Task: estimate the r²SCAN result for NdNi4B (P6/mmm).
Answer: ρλ figure of merit along the worst transport axis 29.4 ×10⁻¹⁶ Ω m²

Q: What does r²SCAN give for CrCm2O6 (C2/c)?
A: The nearest-neighbour bond length d(Cr–O) is 1.63 Å and the shortest Cm–O bond length is 2.31 Å.

Task: estimate the r²SCAN result for the Sc-Pt-In compound ScPtIn4 (Cmcm).
Answer: nearest-neighbour bond length d(Pt–In) 2.72 Å, d_NN(In–In) 2.89 Å and nearest-neighbour bond length d(Sc–Pt) 2.95 Å

Task: estimate the r²SCAN result for rhodium silicide (Rh12Si5) (I4/m).
Answer: imaginary part of the dielectric constant due to interband transitions at 3 eV 14 and imaginary part of the dielectric constant due to interband transitions at 5 eV 7.4